Simulation summary

Q: What does mBEEF give for substitutional titanium on the indium site (Ti_In) in As2 Ga3 In1 Sb2 [C2] (1-in-4 replacement) (remark: doubtful: it includes the strain energy of another functional's geometry)?
A: The substitution energy is 0.46 eV.

Task: estimate the N12 result for substitutional lead on the germanium site (Pb_Ge) in B1 Fe6 Ge2 [P-62m] (1-in-6 replacement) (remark: doubtful: it includes the strain energy of another functional's geometry).
Answer: substitution energy 3.00 eV

Task: estimate the MACE-MPA-0 (machine-learned potential) result for Ag substituting for Pt in BaPtSnGe2 [I4mm] (1 in 5).
Answer: substitution energy 1.36 eV

Task: estimate the rev-vdW-DF2 result for substitutional cadmium on the platinum site (Cd_Pt) in 1T-platinum diselenide [P-3m1] (1-in-9 replacement).
Answer: substitution energy 0.57 eV